Simulation summary

- 4H-carborundum, O$_{\mathrm{i}}$-H$_{\mathrm{i}}$ complex, 4H polytype, charge +1, Cs symmetry, local vibrational mode: the 2nd highest of 7, a bend or wag of H across its bond to C: r2SCAN share of the mode's kinetic energy (on the defect's H) 0.92, share of the mode's kinetic energy (on the defect's O) 0.05, share of the mode's kinetic energy (on a C 1.09 Å from the defect's H) 0.03, angle of the motion from the c axis (for the defect's H) 53 degrees